crystal; symmetry; functional; average volume per atom [A^3/atom]
Cs₃BiTe₃; R3m; DFT (PBEsol); 46.3